At the r²SCAN ΔSCF on r²SCAN+rVV10 geometries level, a surface O atom (bonded to 2 La, and to C of the adsorbate; 0.9 Å above the adsorbate-free surface's top heavy atom) beside intact adsorbed HCOOH on hexagonal La2O3 with a bare (0001) surface (surface coverage 0.83 nm⁻²) (remark: its lab check passed, but had no case like this; the substrate's O line converged slowly; at best metastable, as a reacted form is lower; a bond of the surface opens) shows an initial-state O 1s chemical shift referenced to the substrate signal of 0.80 eV.
According to r²SCAN ΔSCF on r²SCAN+rVV10 geometries, an O atom (bonded to C; one of 2 alike) of intact adsorbed CoCp(CO)2 on Ge(100)-p(2×2) (clean, buckled dimers) (surface coverage 0.78 nm⁻²) (remark: not checked against measurements) has an initial-state part of the O 1s shift (relative to O bonded to C in gaseous CoCp(CO)2) of 1.66 eV.
According to PBEsol ΔSCF on HSE06 geometries, an O atom (bonded to 2 Si at 1.64 Å with an angle of 166°; 2.2 Å from the defect's centre; 0.4 Å into the amorphous Si4O5N2 from the interface) at an N vacancy (charge 0; spin moment 1 μB; 0.4 Å into the amorphous Si4O5N2 from the interface) in a stack of (001)Si/Si4O5N2 structure (remark: atoms' shifts narrowly missed their lab check; one small model of the interface) has an O 1s ΔBE, initial-state part (with defect minus without, same atom) of 0.20 eV and a core-hole screening contribution to the O 1s shift with respect to the same atom in the absence of the defect of -0.26 eV.
According to r²SCAN ΔSCF on r²SCAN+rVV10 geometries, an O atom (in HO2; bonded to H and O; donating an H bond to N) of reacted O2 (turned into HO2 (with H from the slab, on Si)) on β-Si3N4(0001) with 6.0 Si-H and 6.0 NH per nm² (surface coverage 0.67 nm⁻²) (remark: not checked against measurements; other products may be lower) has an initial-state contribution to the O 1s core-level shift relative to O bonded to 2 H in gas-phase H2O of 0.82 eV.